Computed values

Formula; Method; Remark; Result
junction between Ga0.75In0.25As and In0.125Al0.375Ga0.5As grown on Ga0.75In0.25As(001); HSE06 with spin–orbit coupling; -; "Ec(In₀.₁₂₅Al₀.₃₇₅Ga₀.₅As) - Ec(In₀.₂₅Ga₀.₇₅As) 0.479 eV; Ev(In₀.₂₅Ga₀.₇₅As) - Ev(In₀.₁₂₅Al₀.₃₇₅Ga₀.₅As) 0.168 eV; calculated energy gap of Ga0.75In0.25As 0.883 eV; calculated energy gap of In₀.₁₂₅Al₀.₃₇₅Ga₀.₅As 1.53 eV"
Pm-3m ScF₃(110) covered by R-3m SrSn₂As₂(0001); r2SCAN+rVV10 with HSE06 band edges; this method failed a lab check: a barrier's change between two metals on one substrate; "barrier height ΦBn 0.913 eV; barrier height ΦBp 7.88 eV"
junction between In₀.₀₆₂₅Ga₀.₉₃₇₅As₀.₅₆₂₅Sb₀.₄₃₇₅ and In₀.₀₆₂₅Al₀.₆₈₇₅Ga₀.₂₅As₀.₅₆₂₅Sb₀.₄₃₇₅ grown on InP(001); HSE06 with spin–orbit coupling; -; "Ec(In₀.₀₆₂₅Al₀.₆₈₇₅Ga₀.₂₅As₀.₅₆₂₅Sb₀.₄₃₇₅) - Ec(In₀.₀₆₂₅Ga₀.₉₃₇₅As₀.₅₆₂₅Sb₀.₄₃₇₅) 0.577 eV; Ev(In₀.₀₆₂₅Ga₀.₉₃₇₅As₀.₅₆₂₅Sb₀.₄₃₇₅) - Ev(In₀.₀₆₂₅Al₀.₆₈₇₅Ga₀.₂₅As₀.₅₆₂₅Sb₀.₄₃₇₅) 0.316 eV; calculated energy gap of In₀.₀₆₂₅Ga₀.₉₃₇₅As₀.₅₆₂₅Sb₀.₄₃₇₅ 0.648 eV; calculated energy gap of In₀.₀₆₂₅Al₀.₆₈₇₅Ga₀.₂₅As₀.₅₆₂₅Sb₀.₄₃₇₅ 1.54 eV"
Pu2C3-type yttrium sesquicarbide; r2SCAN+rVV10; -; "DFT (r2SCAN+rVV10) work of adhesion to the magnesium (0001) surface 1.40 J/m^2; r2SCAN+rVV10 wetting ratio with Mg(0001) 0.99"
bilayer Nb4Co2PdSe12; r2SCAN+rVV10; -; "normal stiffness 66.8 GPa/nm; interlayer sliding stiffness 17.5 GPa/nm; van der Waals gap (nucleus to nucleus) 1.33 Å"
I4₁/amd TiO₂(112)/F-43m AlP(100) interface; r2SCAN+rVV10; -; shortest film–substrate distance 1.80 Å
junction between Ca0.5Sr0.5HfO3 and AgNbO3 grown on Ca0.5Sr0.5HfO3(001); a dielectric-dependent hybrid with spin–orbit coupling; this method failed a lab check: barrier for electrons; Ec(AgNbO₃) - Ec(Sr₀.₅Ca₀.₅HfO₃) -2.96 eV
Fm-3m Ag(100) on Pm-3m BaZrO3(100); r2SCAN+rVV10; -; "shortest film–substrate distance 2.50 Å; potential step due to the interface dipole 1.27 eV"